rhombohedral NaRhTe2 [No. 166] / HISS / lowest optical phonon at the zone centre (negative if imaginary) 87.83 cm⁻¹
NaLi2Au3C6 [R32] / DFT (PBEsol) / bulk modulus 39 GPa